kieserite-type CoSeO₄·H₂O
functional: r2SCAN+U
cobalt phonon band centre: 201 cm^-1
hydrogen phonon band centre: 1702 cm^-1
selenium phonon band centre: 339 cm^-1
oxygen phonon band centre: 449 cm^-1

ZrCuSiAs-type LaMnAsO (P4/nmm)
functional: r²SCAN
lanthanum phonon band centre: 131 cm^-1
manganese phonon band centre: 176 cm^-1
arsenic phonon band centre: 153 cm^-1
oxygen phonon band centre: 363 cm^-1

ferroelectric RDP (H₂O₄PRb)
functional: r²SCAN
rubidium phonon band centre: 79 cm^-1
hydrogen phonon band centre: 1547 cm^-1
phosphorus phonon band centre: 623 cm^-1
oxygen phonon band centre: 493 cm^-1

Pd₃Sb₄Zr₃ (I4̄3d, #220)
functional: r²SCAN
zirconium phonon band centre: 128 cm^-1
palladium phonon band centre: 146 cm^-1
antimony phonon band centre: 131 cm^-1

C₃F₂K₂O₉Pb₃ (P6₃/mmc, #194)
functional: r2SCAN+rVV10
potassium phonon band centre: 130 cm^-1
lead phonon band centre: 78 cm^-1
carbon phonon band centre: 986 cm^-1
oxygen phonon band centre: 467 cm^-1
fluorine phonon band centre: 180 cm^-1

Cd2OSe (I-42d)
functional: r²SCAN
phonon band center: 185 cm^-1
first-moment Debye temperature: 356 K
largest frequency gap in the phonon band structure: 171 cm^-1
zero-point vibrational energy: 34.5 meV atom⁻¹
heat capacity per unit mass at constant volume and 298 K: 0.285 kJ/(kg K)

AgBiO₄Zn (Imma, #74)
functional: r²SCAN
silver phonon band centre: 90 cm^-1
bismuth phonon band centre: 139 cm^-1
zinc phonon band centre: 153 cm^-1
oxygen phonon band centre: 376 cm^-1

BrCu₆O₈Y (Fm3̄m, #225)
functional: r²SCAN
phonon band center: 327 cm^-1
first-moment Debye temperature: 627 K
largest frequency gap in the phonon band structure: 12 cm^-1
zero-point vibrational energy: 60.8 meV atom⁻¹
heat capacity per unit mass at constant volume and 298 K: 0.466 kJ/(kg K)

HfCoGa (P-62m)
functional: r²SCAN
hafnium phonon band centre: 117 cm^-1
cobalt phonon band centre: 198 cm^-1
gallium phonon band centre: 179 cm^-1

Ni4Ta2O9 (P-3c1)
functional: r2SCAN+U
nickel phonon band centre: 217 cm^-1
tantalum phonon band centre: 175 cm^-1
oxygen phonon band centre: 458 cm^-1

B₆FeO₁₈Sr₆Y (R3̄, #148)
functional: r2SCAN+U
strontium phonon band centre: 136 cm^-1
yttrium phonon band centre: 185 cm^-1
iron phonon band centre: 255 cm^-1
boron phonon band centre: 898 cm^-1
oxygen phonon band centre: 466 cm^-1

(C₆H₈N₄)I₂ (C2/m, #12)
functional: r2SCAN+rVV10
carbon phonon band centre: 884 cm^-1
hydrogen phonon band centre: 1639 cm^-1
nitrogen phonon band centre: 795 cm^-1
iodine phonon band centre: 60 cm^-1